Simulation summary

[rev-vdW-DF2] W(CH3)6* dissociation into W(CH3)5* and CH3* on W(110) (remark: this method puts whole depositions too far uphill): ΔEr (each adsorbed species calculated separately) = -4.26 eV
[rev-vdW-DF2] adsorbed SiCl2 on Si-terminated NbSi2(10-12) (remark: this method missed its lab check): adsorption energy E_ads (negative = bound) = -2.05 eV, formation energy E_f with respect to gaseous HCl, SiH4 and H2 = -2.25 eV